Simulation summary

With optPBE-vdW, we obtain for B2Cl3I3 in P-6, no. 174 (at 1 gigapascals) a theoretical band gap of 2.46 eV.
Calculations on Mg2CdO3 in P-3m1, no. 164 with HSE06 yield a theoretical band gap of 3.60 eV.